Simulation summary

According to HSE06 on r2SCAN geometries, a Ga atom (bonded to 4 O; 3.55 Å from the defect) at interstitial H (charge -1; as H on metal; nearest metals Zn at 1.7 Å, In at 1.9 Å, Zn at 2.4 Å, In at 3.1 Å and Ga at 3.5 Å) in amorphous InGaZnO$_{4}$ (a-InGaZnO$_{4}$) (remark: such values missed their lab check; a learned potential made the glass; usually not the lowest form at this charge) has a NQCC C_Q for Ga-71 of -13.8 MHz.